DFT results

compound & space group & method & formation energy [eV/atom] \\
\hline
TlFe(SO4)2 & R-3 & r2SCAN+U & -1.59 \\